With r²SCAN, we obtain for Ta2O5 (space group Pmmn) (uniaxially strained by +1% along [001]) a calculated band gap of 2.99 eV. When unstrained Ta2O5 (phase not stated) is measured, the band gap is 4.2 eV (300 K).